Simulation summary

compound	space group	system	theory	remark	result	experiment
HfSSe	R3m	-1.2% uniaxial strain along [1-100]	r²SCAN+D3(BJ)	-	mean transverse normal strain 0.284 %	-
titania-II	Pbcn	-	LAK	-	calculated minimum direct band gap 3.144 eV	TiO2 (anatase, I41/amd): smallest direct gap 3.5 eV
WSnO5	Cm	biaxial ε∥ = +1.5%, (001) plane	DFT-r2SCAN	doubtful	directionally averaged hole effective mass (harmonic mean) 5.822 m_0	-
NiCoO2	R-3m	-	DFT-PBEsol	-	DOS within ~0.2 eV of EF 0.611 states/eV per atom; ⟨vF⟩ 1.447 10⁵ m/s; spin polarisation of the electronic states near the Fermi level -98.59 %; maximum spin magnetic moment on a single atom 2.286 Bohr magnetons	-
HZO	Pmmn	uniaxial [100] strain of -1%	DFT-PBE	-	unit-cell parameter a 3.569 Å; length of lattice vector b 3.628 Å; lattice constant c 10.52 Å; D_calc 8.136 g/cm³; mean nearest-neighbour distance 2.067 Å; shortest Hf–neighbor distance in the first coordination shell 2.057 Å	-
Al2NP	R3m	uniaxial [1-100] strain of -0.5%	DFT (LDA)	-	atomic volume 14.6 A^3/atom	-
Bi3SbS6	R3m	-	PET-MAD-S 1.6+D3(BJ) (machine-learned potential)	-	compression modulus 39 GPa	-
RuGe	P63/mmc	started as wurtzite	DFT-PBEsol	-	D_calc 7.947 g/cm³; mean nearest-neighbour distance 2.400 Å; unit-cell parameter a 4.157 Å; lattice constant c 4.849 Å; shortest Ru nearest-neighbor distance 2.400 Å	-
Ge2SbPTe5	P3m1	-	rSCAN	-	calculated VBM–CBM gap 0.00 eV	-
K3Cl2Br	I4/mmm	-	DFT-PBEsol	-	atomic volume 32.0 A^3/atom	-
MgCd4Se5	I-4m2	-	DFT-HSE06	-	calculated VBM–CBM gap 1.85 eV	-
zirconium titanate	Cmmm	under biaxial strain of +1% in the (001) plane, other dimensions fixed	rigid-ion Morse (force field)	-	total energy per atom referenced to zero strain 3.998 meV atom⁻¹; average in-plane stress (tensile positive) 5.374 GPa	-